Calculated properties

* low-density amorphous structure of InGaZnO$_4$ at 5.24 grams per cubic centimetre, O atom (bonded to 1 In, 1 Ga and 1 Zn; 3.47 Å from the defect) at an O vacancy (charge +2; the missing O was bonded to 2 In and 2 Zn; nearest metals In at 2.0 Å, Zn at 2.2 Å, Zn at 2.3 Å, Ga at 3.4 Å and Ga at 3.8 Å): LAK on r2SCAN geometries (remark: such values missed their lab check; a learned potential made the glass; includes a lasting rearrangement of the glass) NQCC C_Q for ¹⁷O 3.92 MHz